Relaxed structures from a DFT study of Sb on Nb's site at the 1/2⟨111⟩ screw dislocation in Nb (Im-3m)

They can include metastable forms and reference structures, such as a clean host or a free molecule. Learned potentials proposed many of the starting structures, and made any amorphous part.

The defect in the dipole's cell (Nb404Sb), relaxed in PBEsol with the first 222 atoms held:
405
Lattice="20.0833 -20.8592 1.4861 20.0833 20.8592 -1.4861 0 0 8.5031" pbc="T T T"
Nb 20.99 17.399 -1.175
Nb 27.617 10.427 -0.593
Nb 15.645 8.146 -0.403
Nb 23.689 8.079 -0.38
Nb 15.648 12.7 -0.422
Nb 23.69 12.772 -0.394
Nb 19.711 10.424 -0.332
Nb 19.703 15.042 -0.294
Nb 34.175 3.365 -0.151
Nb 15.62 3.591 -0.241
Nb 6.013 5.881 -0.106
Nb 19.572 19.676 -0.13
Nb 10.142 3.651 0.221
Nb 36.981 -1.276 0.408
Nb 4.822 -1.022 0.353
Nb 26.309 8.07 0.441
Nb 26.31 12.783 0.428
Nb 14.277 5.873 0.534
Nb 14.278 10.423 0.451
Nb 11.457 -8.085 0.644
Nb 11.462 -3.385 0.558
Nb 18.362 8.129 0.621
Nb 22.372 10.425 0.586
Nb 18.365 12.718 0.604
Nb 22.359 15.099 0.624
Nb 8.775 1.329 0.714
Nb 36.821 3.387 0.676
Nb 4.669 3.598 0.686
Nb 18.322 17.317 0.713
Nb 7.535 -5.726 0.917
Nb 14.212 1.311 0.86
Nb 32.847 5.721 0.962
Nb 8.76 5.883 1.038
Nb 3.562 -3.392 1.203
Nb 7.447 -1.036 1.178
Nb 28.925 8.08 1.235
Nb 18.022 -15.104 1.255
Nb 12.903 8.155 1.34
Nb 14.072 -8.076 1.438
Nb 25.001 10.426 1.438
Nb 14.071 -12.788 1.451
Nb 35.56 1.017 1.526
Nb 3.401 1.272 1.47
Nb 12.898 3.611 1.486
Nb 17.011 10.423 1.508
Nb 24.991 15.132 1.475
Nb 17.003 5.857 1.586
Nb 21.045 8.102 1.573
Nb 21.047 12.747 1.558
Nb 17.01 14.989 1.551
Nb 10.149 -10.432 1.682
Nb 10.148 -5.739 1.67
Nb 10.145 -1.034 1.655
Nb 20.99 17.399 1.659
Nb 7.389 3.617 1.793
Nb 20.809 -19.681 2.008
Nb 6.207 -3.37 2.03
Nb 31.542 8.079 2.007
Nb 12.847 -1.041 2.131
Nb 20.678 -15.047 2.173
Nb 11.53 5.879 2.225
Nb 27.617 10.427 2.242
Nb 16.691 -12.777 2.273
Nb 2.158 -1.094 2.29
Nb 12.761 -5.727 2.421
Nb 38.224 1.089 2.424
Nb 6.077 1.315 2.434
Nb 15.645 8.146 2.431
Nb 15.648 12.7 2.413
Nb 23.69 12.772 2.44
Nb 12.764 -10.432 2.472
Nb 23.689 8.079 2.455
Nb 19.711 10.424 2.502
Nb 19.703 15.042 2.541
Nb 11.511 1.324 2.578
Nb 15.62 3.591 2.593
Nb 8.84 -8.084 2.707
Nb 34.175 3.365 2.683
Nb 6.013 5.881 2.729
Nb 19.572 19.676 2.705
Nb 8.831 -3.384 2.768
Nb 19.392 -17.403 3.054
Nb 10.142 3.651 3.055
Nb 15.39 -15.137 3.239
Nb 23.371 -14.994 3.162
Nb 36.981 -1.276 3.243
Nb 4.822 -1.022 3.187
Nb 15.38 -10.431 3.275
Nb 26.309 8.07 3.276
Nb 14.278 10.423 3.285
Nb 26.31 12.783 3.262
Nb 11.462 -3.385 3.392
Nb 14.277 5.873 3.369
Nb 22.372 10.425 3.42
Nb 18.365 12.718 3.439
Nb 11.457 -8.085 3.478
Nb 8.775 1.329 3.548
Nb 36.821 3.387 3.51
Nb 4.669 3.598 3.52
Nb 18.362 8.129 3.456
Nb 22.359 15.099 3.459
Nb 18.322 17.317 3.547
Nb 14.212 1.311 3.694
Nb 7.535 -5.726 3.752
Nb 32.847 5.721 3.796
Nb 8.76 5.883 3.872
Nb 22.059 -17.322 4
Nb 3.562 -3.392 4.038
Nb 7.447 -1.036 4.012
Nb 18.022 -15.104 4.089
Nb 28.925 8.08 4.069
Nb 12.903 8.155 4.175
Nb 14.071 -12.788 4.286
Nb 14.072 -8.076 4.272
Nb 3.401 1.272 4.305
Nb 12.898 3.611 4.321
Nb 17.011 10.423 4.342
Nb 25.001 10.426 4.272
Nb 24.991 15.132 4.309
Nb 35.56 1.017 4.36
Nb 17.003 5.857 4.421
Nb 21.044 8.102 4.407
Nb 21.047 12.747 4.392
Nb 17.01 14.989 4.386
Nb 10.149 -10.432 4.517
Nb 10.148 -5.739 4.504
Nb 10.145 -1.034 4.489
Nb 20.99 17.399 4.494
Nb 7.389 3.617 4.627
Nb 20.809 -19.681 4.843
Nb 31.542 8.079 4.841
Nb 6.207 -3.37 4.864
Nb 20.678 -15.047 5.007
Nb 12.847 -1.041 4.966
Nb 16.691 -12.777 5.107
Nb 2.158 -1.094 5.124
Nb 11.53 5.879 5.059
Nb 27.617 10.427 5.076
Nb 15.648 12.7 5.247
Nb 12.764 -10.432 5.306
Nb 12.761 -5.727 5.255
Nb 38.224 1.089 5.258
Nb 6.077 1.315 5.268
Nb 15.645 8.146 5.265
Nb 23.689 8.079 5.289
Nb 19.711 10.424 5.336
Nb 23.69 12.772 5.275
Nb 11.511 1.324 5.412
Nb 15.62 3.591 5.428
Nb 19.703 15.042 5.375
Nb 8.84 -8.084 5.541
Nb 34.175 3.365 5.518
Nb 19.572 19.676 5.539
Nb 8.831 -3.384 5.602
Nb 6.013 5.881 5.563
Nb 19.392 -17.404 5.888
Nb 10.142 3.651 5.89
Nb 23.371 -14.994 5.996
Nb 4.822 -1.022 6.022
Nb 15.39 -15.137 6.073
Nb 15.38 -10.431 6.11
Nb 36.981 -1.276 6.077
Nb 26.309 8.07 6.11
Nb 14.278 10.423 6.12
Nb 26.31 12.783 6.096
Nb 11.462 -3.385 6.226
Nb 14.277 5.873 6.203
Nb 11.457 -8.085 6.313
Nb 36.821 3.387 6.344
Nb 18.362 8.129 6.29
Nb 22.372 10.425 6.254
Nb 18.365 12.718 6.273
Nb 22.359 15.099 6.293
Nb 8.775 1.329 6.382
Nb 4.669 3.598 6.355
Nb 18.322 17.317 6.382
Nb 14.212 1.311 6.529
Nb 7.535 -5.726 6.586
Nb 32.847 5.721 6.63
Nb 8.76 5.883 6.706
Nb 22.059 -17.322 6.834
Nb 7.447 -1.036 6.847
Nb 18.022 -15.104 6.923
Nb 3.562 -3.392 6.872
Nb 28.925 8.08 6.903
Nb 12.903 8.155 7.009
Nb 14.071 -12.788 7.12
Nb 14.072 -8.075 7.106
Nb 3.401 1.272 7.139
Nb 25.001 10.426 7.107
Nb 24.991 15.132 7.143
Nb 35.56 1.017 7.195
Nb 12.898 3.611 7.155
Nb 21.045 8.102 7.242
Nb 17.011 10.423 7.177
Nb 21.047 12.747 7.226
Nb 17.01 14.989 7.22
Nb 10.148 -5.739 7.339
Nb 10.145 -1.034 7.324
Nb 17.003 5.857 7.255
Nb 10.149 -10.432 7.351
Nb 7.389 3.617 7.461
Nb 20.809 -19.681 7.677
Nb 6.207 -3.37 7.699
Nb 31.542 8.079 7.675
Nb 20.678 -15.047 7.841
Nb 12.847 -1.041 7.8
Nb 16.691 -12.777 7.942
Nb 11.53 5.879 7.894
Nb 2.158 -1.094 7.958
Nb 12.764 -10.432 8.14
Nb 12.761 -5.727 8.089
Nb 38.224 1.089 8.092
Nb 6.077 1.315 8.103
Nb 11.511 1.324 8.247
Nb 8.84 -8.084 8.375
Nb 8.831 -3.384 8.437
Nb 19.392 -17.403 8.723
Nb 23.371 -14.994 8.831
Nb 15.39 -15.137 8.907
Nb 15.38 -10.431 8.944
Nb 22.059 -17.322 9.669
Nb 11.532 10.424 -0.656
Nb 19.697 5.812 -0.261
Nb 23.646 3.402 -0.239
Nb 19.558 1.183 -0.065
Nb 15.473 -1.028 0.122
Nb 30.228 1.024 0.236
Nb 30.236 5.733 0.212
Nb 10.149 8.153 0.206
Nb 27.52 -3.644 0.409
Nb 26.296 3.369 0.59
Nb 32.934 1.03 0.701
Nb 22.357 5.758 0.654
Nb 31.624 -5.886 0.833
Nb 18.311 3.537 0.764
Nb 22.215 1.143 0.882
Nb 26.137 -1.338 1.001
Nb 18.138 -1.096 1.021
Nb 22.09 -3.529 1.108
Nb 18.033 -5.758 1.225
Nb 35.711 -3.6 1.191
Nb 31.598 -1.333 1.156
Nb 22.014 -12.724 1.275
Nb 18.009 -10.428 1.294
Nb 22.007 -8.165 1.274
Nb 26.113 -5.907 1.342
Nb 14.091 -3.373 1.293
Nb 28.92 3.375 1.327
Nb 12.913 12.695 1.32
Nb 26.106 -10.443 1.427
Nb 24.995 5.725 1.506
Nb 30.242 -8.165 1.668
Nb 30.249 -3.654 1.667
Nb 20.984 3.459 1.707
Nb 24.903 1.022 1.763
Nb 16.889 1.268 1.826
Nb 20.814 -1.181 1.949
Nb 31.55 3.376 1.95
Nb 34.369 -5.883 1.98
Nb 20.706 -5.806 2.133
Nb 24.758 -3.598 2.137
Nb 16.743 -3.396 2.119
Nb 28.841 -1.337 2.122
Nb 20.671 -10.426 2.212
Nb 11.53 10.424 2.178
Nb 24.731 -12.71 2.301
Nb 24.744 -8.156 2.275
Nb 16.695 -8.084 2.26
Nb 34.301 -1.319 2.276
Nb 27.624 5.721 2.295
Nb 28.859 -10.436 2.532
Nb 28.848 -5.89 2.474
Nb 27.53 1.03 2.584
Nb 23.649 3.402 2.603
Nb 19.696 5.813 2.573
Nb 19.559 1.179 2.775
Nb 32.99 -3.619 2.915
Nb 23.481 -1.265 2.902
Nb 19.4 -3.46 3.011
Nb 15.473 -1.028 2.957
Nb 30.236 5.733 3.046
Nb 10.152 8.149 3.039
Nb 19.34 -8.098 3.145
Nb 23.393 -5.86 3.142
Nb 30.225 1.022 3.071
Nb 19.332 -12.754 3.157
Nb 23.375 -10.429 3.208
Nb 15.391 -5.726 3.21
Nb 27.469 -3.628 3.235
Nb 27.476 -12.705 3.391
Nb 27.488 -8.175 3.365
Nb 26.293 3.365 3.424
Nb 32.931 1.029 3.535
Nb 22.356 5.757 3.489
Nb 18.312 3.537 3.6
Nb 31.62 -5.886 3.669
Nb 22.231 1.107 3.703
Nb 26.15 -1.316 3.837
Nb 22.079 -3.529 3.942
Nb 18.142 -1.093 3.852
Nb 35.712 -3.6 4.025
Nb 31.592 -1.339 3.987
Nb 22.013 -12.723 4.11
Nb 18.01 -10.429 4.129
Nb 22.023 -8.133 4.095
Nb 18.034 -5.76 4.057
Nb 14.087 -3.373 4.127
Nb 26.106 -5.887 4.166
Nb 28.923 3.379 4.162
Nb 12.912 12.695 4.153
Nb 26.101 -10.438 4.256
Nb 24.995 5.725 4.338
Nb 30.248 -8.16 4.497
Nb 30.23 -3.655 4.491
Nb 20.983 3.461 4.542
Nb 24.9 1.027 4.601
Nb 16.887 1.267 4.658
Nb 34.369 -5.882 4.816
Nb 20.812 -1.179 4.79
Nb 31.551 3.376 4.782
Nb 24.764 -3.588 4.936
Nb 20.671 -10.423 5.048
Nb 20.708 -5.802 4.987
Nb 16.742 -3.394 4.953
Nb 28.847 -1.344 4.975
Nb 11.532 10.423 5.013
Nb 24.731 -12.709 5.133
Nb 24.74 -8.151 5.117
Nb 16.695 -8.083 5.092
Nb 34.301 -1.319 5.109
Nb 27.624 5.721 5.13
Nb 28.848 -5.884 5.315
Nb 28.858 -10.434 5.366
Nb 27.543 1.052 5.406
Nb 23.643 3.399 5.432
Nb 19.698 5.81 5.407
Nb 19.561 1.185 5.605
Nb 32.986 -3.619 5.749
Nb 23.473 -1.243 5.725
Nb 19.372 -3.457 5.835
Nb 15.473 -1.028 5.792
Nb 30.234 1.025 5.902
Nb 30.237 5.733 5.879
Nb 10.15 8.152 5.872
Nb 19.333 -12.751 5.991
Nb 23.368 -10.431 6.039
Nb 19.342 -8.102 5.977
Nb 23.407 -5.843 5.979
Nb 15.391 -5.726 6.045
Nb 27.452 -3.624 6.072
Nb 27.474 -12.705 6.224
Nb 27.51 -8.207 6.187
Nb 26.296 3.371 6.26
Nb 22.358 5.76 6.323
Nb 32.934 1.032 6.37
Nb 18.31 3.536 6.433
Nb 31.623 -5.886 6.504
Nb 22.235 1.099 6.541
Nb 26.168 -1.261 6.665
Nb 18.139 -1.094 6.692
Nb 22.034 -3.512 6.768
Nb 31.598 -1.336 6.822
Nb 22.013 -12.725 6.944
Nb 22.032 -8.118 6.928
Nb 18.031 -5.758 6.895
Nb 35.712 -3.6 6.859
Nb 18.008 -10.429 6.963
Nb 26.143 -5.969 6.99
Nb 14.09 -3.373 6.961
Nb 28.923 3.377 6.999
Nb 12.911 12.697 6.988
Nb 26.103 -10.444 7.096
Nb 24.996 5.724 7.174
Nb 30.246 -8.164 7.339
Nb 30.219 -3.656 7.322
Nb 24.898 1.04 7.432
Nb 20.981 3.465 7.368
Nb 16.887 1.267 7.493
Nb 34.371 -5.882 7.65
Nb 20.804 -1.169 7.622
Nb 31.551 3.378 7.618
Nb 20.699 -5.81 7.812
Sb 24.787 -3.587 7.788
Nb 16.74 -3.396 7.794
Nb 28.865 -1.33 7.801
Nb 20.668 -10.429 7.873
Nb 24.746 -8.169 7.949
Nb 16.695 -8.083 7.927
Nb 34.303 -1.32 7.943
Nb 24.731 -12.711 7.968
Nb 27.625 5.723 7.964
Nb 28.859 -5.899 8.149
Nb 28.862 -10.441 8.208
Nb 27.522 1.02 8.257
Nb 32.989 -3.618 8.581
Nb 23.439 -1.194 8.58
Nb 19.417 -3.46 8.679
Nb 19.333 -12.752 8.826
Nb 19.339 -8.106 8.809
Nb 23.378 -5.915 8.821
Nb 23.371 -10.434 8.871
Nb 15.39 -5.728 8.878
Nb 27.482 -8.17 9.033
Nb 27.475 -12.707 9.059

The defect in the dipole's cell (Nb404Sb), relaxed in PBEsol with the first 222 atoms held:
405
Lattice="20.0833 -20.8592 1.4861 20.0833 20.8592 -1.4861 0 0 8.5031" pbc="T T T"
Nb 20.99 17.399 -1.175
Nb 11.526 10.426 -0.655
Nb 15.645 8.146 -0.403
Nb 15.648 12.7 -0.422
Nb 19.699 5.807 -0.261
Nb 19.711 10.424 -0.332
Nb 19.703 15.042 -0.294
Nb 15.62 3.591 -0.241
Nb 19.57 1.177 -0.067
Nb 6.013 5.881 -0.106
Nb 19.572 19.676 -0.13
Nb 15.473 -1.025 0.122
Nb 10.142 3.651 0.221
Nb 10.147 8.156 0.206
Nb 27.484 -3.616 0.392
Nb 4.822 -1.022 0.353
Nb 14.277 5.873 0.534
Nb 14.278 10.423 0.451
Nb 18.362 8.129 0.621
Nb 18.365 12.718 0.604
Nb 22.359 15.099 0.624
Nb 8.775 1.329 0.714
Nb 4.669 3.598 0.686
Nb 18.322 17.317 0.713
Nb 31.622 -5.887 0.841
Nb 18.316 3.533 0.764
Nb 22.243 1.089 0.862
Nb 14.212 1.311 0.86
Nb 18.139 -1.093 1.017
Nb 8.76 5.883 1.038
Nb 22.065 -3.538 1.114
Nb 35.714 -3.602 1.193
Nb 3.562 -3.392 1.203
Nb 7.447 -1.036 1.178
Nb 22.019 -8.134 1.258
Nb 26.105 -5.878 1.344
Nb 12.903 8.155 1.34
Nb 12.908 12.694 1.323
Nb 26.103 -10.428 1.428
Nb 3.401 1.272 1.47
Nb 12.898 3.611 1.486
Nb 17.011 10.423 1.508
Nb 17.003 5.857 1.586
Nb 21.047 12.747 1.558
Nb 17.01 14.989 1.551
Nb 30.235 -8.16 1.673
Nb 30.24 -3.655 1.658
Nb 10.145 -1.034 1.655
Nb 20.987 3.453 1.705
Nb 20.99 17.399 1.659
Nb 16.892 1.268 1.823
Nb 7.389 3.617 1.793
Nb 20.811 -1.182 1.946
Nb 20.809 -19.681 2.008
Nb 34.369 -5.885 1.985
Nb 20.682 -5.812 2.14
Nb 24.762 -3.595 2.12
Nb 12.847 -1.041 2.131
Nb 11.53 5.879 2.225
Nb 11.526 10.426 2.18
Nb 24.733 -12.705 2.3
Nb 24.736 -8.151 2.282
Nb 2.158 -1.094 2.29
Nb 6.077 1.315 2.434
Nb 15.645 8.146 2.431
Nb 15.648 12.7 2.413
Nb 28.855 -10.43 2.534
Nb 28.852 -5.884 2.488
Nb 19.711 10.424 2.502
Nb 19.703 15.042 2.541
Nb 11.511 1.324 2.578
Nb 15.62 3.591 2.593
Nb 19.699 5.807 2.573
Nb 6.013 5.881 2.729
Nb 19.572 19.676 2.705
Nb 19.57 1.177 2.767
Nb 32.993 -3.622 2.92
Nb 23.49 -1.273 2.89
Nb 19.394 -3.457 3.008
Nb 15.473 -1.025 2.956
Nb 10.147 8.156 3.04
Nb 23.378 -5.862 3.127
Nb 10.142 3.651 3.055
Nb 23.371 -14.994 3.162
Nb 23.37 -10.428 3.205
Nb 27.484 -3.616 3.227
Nb 4.822 -1.022 3.187
Nb 14.278 10.423 3.285
Nb 27.473 -12.699 3.39
Nb 27.478 -8.159 3.373
Nb 14.277 5.873 3.369
Nb 18.365 12.718 3.439
Nb 8.775 1.329 3.548
Nb 4.669 3.598 3.52
Nb 18.362 8.129 3.456
Nb 22.359 15.099 3.459
Nb 18.322 17.317 3.547
Nb 18.316 3.533 3.599
Nb 31.622 -5.887 3.676
Nb 22.243 1.089 3.696
Nb 14.212 1.311 3.694
Nb 22.065 -3.538 3.949
Nb 18.139 -1.093 3.851
Nb 8.76 5.883 3.872
Nb 22.059 -17.322 4
Nb 35.714 -3.602 4.027
Nb 3.562 -3.392 4.038
Nb 7.447 -1.036 4.012
Nb 22.019 -8.134 4.092
Nb 26.105 -5.878 4.179
Nb 12.903 8.155 4.175
Nb 12.908 12.694 4.157
Nb 26.103 -10.428 4.262
Nb 3.401 1.272 4.305
Nb 12.898 3.611 4.321
Nb 17.011 10.423 4.342
Nb 17.003 5.857 4.421
Nb 21.047 12.747 4.392
Nb 17.01 14.989 4.386
Nb 30.235 -8.16 4.508
Nb 30.24 -3.655 4.492
Nb 10.145 -1.034 4.489
Nb 20.987 3.453 4.539
Nb 20.99 17.399 4.494
Nb 7.389 3.617 4.627
Nb 16.892 1.268 4.657
Nb 20.809 -19.681 4.843
Nb 34.369 -5.885 4.819
Nb 20.811 -1.182 4.78
Nb 20.682 -5.812 4.975
Nb 24.762 -3.596 4.954
Nb 12.847 -1.041 4.966
Nb 11.526 10.426 5.014
Nb 24.733 -12.705 5.135
Nb 24.736 -8.151 5.116
Nb 2.158 -1.094 5.124
Nb 11.53 5.879 5.059
Nb 15.648 12.7 5.247
Nb 28.852 -5.884 5.322
Nb 6.077 1.315 5.268
Nb 15.645 8.146 5.265
Nb 19.711 10.424 5.336
Nb 28.855 -10.43 5.368
Nb 11.511 1.324 5.412
Nb 15.62 3.591 5.428
Nb 19.699 5.807 5.407
Nb 19.703 15.042 5.375
Nb 19.572 19.676 5.539
Nb 19.57 1.177 5.602
Nb 6.013 5.881 5.563
Nb 23.49 -1.273 5.725
Nb 32.993 -3.622 5.755
Nb 19.394 -3.457 5.843
Nb 15.473 -1.025 5.79
Nb 10.142 3.651 5.89
Nb 10.147 8.156 5.874
Nb 23.371 -14.994 5.996
Nb 23.37 -10.427 6.039
Nb 23.378 -5.862 5.961
Nb 4.822 -1.022 6.022
Nb 27.484 -3.616 6.061
Nb 14.278 10.423 6.12
Nb 27.473 -12.699 6.225
Nb 27.478 -8.159 6.207
Nb 14.277 5.873 6.203
Nb 18.362 8.129 6.29
Nb 18.365 12.718 6.273
Nb 22.359 15.099 6.293
Nb 8.775 1.329 6.382
Nb 18.316 3.533 6.433
Nb 4.669 3.598 6.355
Nb 18.322 17.317 6.382
Nb 31.622 -5.887 6.51
Nb 22.243 1.089 6.53
Nb 14.212 1.311 6.529
Nb 18.139 -1.093 6.686
Nb 8.76 5.883 6.706
Nb 22.059 -17.322 6.834
Nb 22.065 -3.538 6.783
Nb 7.447 -1.036 6.847
Nb 22.019 -8.134 6.926
Nb 35.714 -3.602 6.861
Nb 3.562 -3.392 6.872
Nb 26.105 -5.878 7.013
Nb 12.903 8.155 7.009
Nb 12.908 12.694 6.991
Nb 26.103 -10.428 7.097
Nb 3.401 1.272 7.139
Nb 12.898 3.611 7.155
Nb 17.011 10.423 7.177
Nb 21.047 12.747 7.226
Nb 17.01 14.989 7.22
Nb 30.235 -8.16 7.342
Nb 30.24 -3.655 7.327
Nb 10.145 -1.034 7.324
Nb 17.003 5.857 7.255
Nb 20.987 3.453 7.373
Nb 16.892 1.268 7.491
Nb 7.389 3.617 7.461
Nb 20.811 -1.182 7.614
Nb 20.809 -19.681 7.677
Nb 34.369 -5.885 7.653
Nb 20.682 -5.812 7.809
Nb 24.762 -3.595 7.789
Nb 12.847 -1.041 7.8
Nb 11.53 5.879 7.894
Nb 24.733 -12.705 7.969
Nb 24.736 -8.151 7.951
Nb 2.158 -1.094 7.958
Nb 6.077 1.315 8.103
Nb 28.855 -10.43 8.202
Nb 28.852 -5.884 8.157
Nb 11.511 1.324 8.247
Nb 32.993 -3.622 8.589
Nb 23.49 -1.273 8.559
Nb 19.394 -3.457 8.677
Nb 23.371 -14.994 8.831
Nb 23.378 -5.862 8.795
Nb 23.37 -10.427 8.874
Nb 27.478 -8.159 9.042
Nb 27.473 -12.699 9.059
Nb 22.059 -17.322 9.669
Nb 27.596 10.428 -0.606
Nb 23.672 8.08 -0.375
Nb 23.687 12.777 -0.398
Nb 34.171 3.385 -0.143
Nb 30.241 1.039 0.222
Nb 30.191 5.712 0.218
Nb 36.978 -1.277 0.41
Nb 26.295 8.073 0.426
Nb 26.306 12.786 0.419
Nb 11.459 -8.099 0.644
Nb 11.462 -3.389 0.558
Nb 26.29 3.365 0.576
Nb 22.365 10.429 0.584
Nb 32.933 1.041 0.704
Nb 36.824 3.382 0.685
Nb 22.35 5.749 0.652
Nb 7.538 -5.726 0.909
Nb 26.171 -1.316 1.017
Nb 32.848 5.754 0.954
Nb 18.024 -5.754 1.228
Nb 31.606 -1.33 1.165
Nb 28.902 8.082 1.219
Nb 18.038 -15.113 1.26
Nb 22.021 -12.723 1.277
Nb 18.025 -10.42 1.299
Nb 14.086 -3.373 1.294
Nb 28.906 3.367 1.329
Nb 14.066 -8.094 1.443
Nb 24.989 10.432 1.43
Nb 14.18 -12.787 1.489
Nb 35.555 1.021 1.53
Nb 24.982 5.717 1.495
Nb 24.994 15.134 1.472
Nb 21.04 8.103 1.572
Nb 10.108 -10.411 1.692
Nb 10.151 -5.745 1.667
Nb 24.911 1.018 1.753
Nb 31.552 3.41 1.938
Nb 6.209 -3.37 2.03
Nb 31.544 8.079 2.023
Nb 16.735 -3.391 2.12
Nb 28.875 -1.326 2.132
Nb 20.684 -15.051 2.174
Nb 20.677 -10.426 2.213
Nb 27.613 10.423 2.224
Nb 16.757 -12.776 2.304
Nb 16.696 -8.08 2.267
Nb 34.301 -1.317 2.28
Nb 27.615 5.73 2.275
Nb 12.759 -5.734 2.42
Nb 38.221 1.086 2.427
Nb 23.679 8.08 2.448
Nb 23.687 12.778 2.437
Nb 12.768 -10.463 2.463
Nb 27.541 1.035 2.575
Nb 23.642 3.382 2.59
Nb 8.828 -8.066 2.713
Nb 34.173 3.372 2.689
Nb 8.834 -3.386 2.767
Nb 19.394 -17.408 3.061
Nb 19.34 -8.103 3.147
Nb 30.245 1.041 3.058
Nb 30.23 5.751 3.05
Nb 19.341 -12.752 3.161
Nb 15.385 -5.729 3.214
Nb 36.978 -1.278 3.244
Nb 15.394 -15.135 3.252
Nb 15.385 -10.43 3.288
Nb 26.288 8.072 3.261
Nb 26.311 12.781 3.257
Nb 11.461 -3.389 3.393
Nb 26.294 3.368 3.412
Nb 22.366 10.427 3.417
Nb 11.458 -8.111 3.469
Nb 32.93 1.045 3.537
Nb 36.82 3.389 3.517
Nb 22.351 5.752 3.485
Nb 7.539 -5.727 3.749
Nb 32.849 5.739 3.79
Nb 26.172 -1.316 3.851
Nb 31.606 -1.328 4
Nb 28.914 8.082 4.045
Nb 18.031 -15.114 4.103
Nb 22.024 -12.723 4.111
Nb 18.018 -10.419 4.142
Nb 18.022 -5.754 4.063
Nb 14.087 -3.374 4.128
Nb 28.922 3.387 4.15
Nb 14.081 -12.786 4.312
Nb 14.071 -8.079 4.276
Nb 24.983 5.71 4.323
Nb 24.993 10.436 4.259
Nb 24.994 15.134 4.306
Nb 35.557 1.019 4.364
Nb 21.035 8.103 4.405
Nb 10.147 -10.447 4.522
Nb 10.154 -5.747 4.505
Nb 24.911 1.018 4.587
Nb 31.55 3.409 4.789
Nb 31.535 8.081 4.819
Nb 6.209 -3.369 4.864
Nb 20.684 -15.049 5.009
Nb 20.676 -10.428 5.049
Nb 16.735 -3.39 4.954
Nb 28.873 -1.325 4.966
Nb 16.711 -12.776 5.125
Nb 16.693 -8.086 5.098
Nb 34.3 -1.317 5.115
Nb 27.615 5.724 5.114
Nb 27.614 10.426 5.065
Nb 12.768 -10.447 5.298
Nb 12.755 -5.735 5.253
Nb 38.222 1.087 5.262
Nb 23.683 8.08 5.283
Nb 23.688 12.775 5.269
Nb 27.54 1.041 5.41
Nb 23.643 3.383 5.422
Nb 8.843 -8.088 5.536
Nb 34.189 3.353 5.511
Nb 8.833 -3.386 5.602
Nb 19.394 -17.409 5.892
Nb 30.238 1.039 5.891
Nb 30.23 5.768 5.886
Nb 19.342 -12.752 5.998
Nb 19.34 -8.102 5.978
Nb 15.386 -5.727 6.049
Nb 15.395 -15.128 6.094
Nb 15.385 -10.437 6.128
Nb 36.977 -1.276 6.078
Nb 26.248 8.07 6.084
Nb 26.308 12.787 6.089
Nb 11.461 -3.389 6.226
Nb 26.292 3.364 6.247
Nb 11.457 -8.111 6.322
Nb 22.351 5.75 6.32
Nb 22.365 10.428 6.252
Nb 32.931 1.038 6.373
Nb 36.824 3.384 6.355
Nb 7.54 -5.73 6.584
Nb 32.886 5.695 6.62
Nb 26.172 -1.315 6.685
Nb 31.605 -1.329 6.834
Nb 18.035 -15.109 6.932
Nb 22.02 -12.723 6.944
Nb 18.023 -5.756 6.897
Nb 28.826 8.085 6.871
Nb 18.021 -10.425 6.97
Nb 14.086 -3.374 6.963
Nb 28.927 3.401 6.982
Nb 14.087 -12.786 7.142
Nb 14.087 -8.056 7.098
Nb 24.986 10.436 7.101
Nb 24.992 15.136 7.14
Nb 35.556 1.017 7.204
Nb 24.977 5.712 7.166
Nb 21.04 8.103 7.239
Nb 10.149 -5.747 7.339
Nb 10.148 -10.462 7.358
Nb 24.91 1.017 7.423
Nb 31.552 3.393 7.614
Nb 6.209 -3.37 7.698
Sb 31.553 8.077 7.671
Nb 20.686 -15.051 7.843
Nb 16.735 -3.391 7.787
Nb 28.874 -1.327 7.801
Nb 20.678 -10.426 7.882
Nb 16.697 -8.082 7.936
Nb 34.302 -1.319 7.95
Nb 27.6 5.724 7.95
Nb 16.704 -12.777 7.958
Nb 12.809 -10.403 8.128
Nb 12.759 -5.733 8.092
Nb 38.223 1.085 8.096
Nb 27.54 1.036 8.239
Nb 23.642 3.382 8.259
Nb 8.849 -8.104 8.37
Nb 8.834 -3.385 8.436
Nb 19.395 -17.409 8.727
Nb 19.351 -12.753 8.819
Nb 19.34 -8.102 8.813
Nb 15.413 -15.137 8.923
Nb 15.387 -5.725 8.888
Nb 15.402 -10.43 8.958
